r2SCAN gives Cl occupying the oxygen site in underdense a-InGaZnO4 (ρ = 5.53 g cm⁻³) (original O-site coordination: Ga, Zn and In at 1.86, 1.96 and 2.11 Å, respectively) (remark: a learned potential made the glass; not checked against measurements; one site in one model; in a larger cell the conduction band may take its electrons) a trap depth Ec − Et (+1/−1) of -0.42 eV.